Computed values

1. otherwise H-covered Ge(001)-2×1, reaction SiH2Cl* + H* → SiH2* + HCl(g) (elimination from an adsorbed fragment; the group's Cl leaves with the other site's H) at the two atoms of one dimer (Ge-SiH2Cl and Ge-H), 2.56 nm² cell: r²SCAN+rVV10 (remark: not checked against measurements; a lower path may exist) activation energy from the start of the reaction path 2.72 eV
2. amorphous indium gallium zinc oxide with an atomic ratio of In:Ga:Zn = 2:1:3, Zn atom (bonded to 4 O; 3.92 Å from the defect) at interstitial H (charge +1; as a hydroxyl; nearest metals In at 2.5 Å, In at 2.6 Å, Ga at 2.6 Å, Zn at 2.7 Å and In at 2.7 Å): LAK on r²SCAN geometries (remark: such values missed their lab check; a learned potential made the glass) ⁶⁷Zn NQCC (C_Q) 16.6 MHz
3. hydroxylated m-HfO<sub>2</sub>(001), 7.6 OH nm⁻² in bridging sites, recoil ejection of O from the surface, O bonded to 3 Hf atoms of the slab and 2.22 Å lower than the highest atom, initial velocity along the outward normal, 1.06 nm² supercell, T = 0 K: r²SCAN molecular dynamics (remark: not checked against measurements) threshold recoil energy E<sub>th</sub> 12.5 eV, E<sub>th</sub>(recoil)/E<sub>removal</sub>(frozen atoms) 1.26
4. cleavage of the Ge–O bond of GeH<sub>3</sub>-OH by F⁻ in water, explicit solvation by 3 further H2O, 1 mol dm⁻³ etchant, by an associative mechanism: PBE0-D3(BJ)/SMD//B3LYP-D4 (remark: this method missed its lab check; the change with temperature is unreliable; rough, as its top isn't a saddle) base-10 logarithm of the per-bond Eyring rate in s⁻¹ at 80 °C and an etchant concentration of 1 mol L⁻¹ -1.0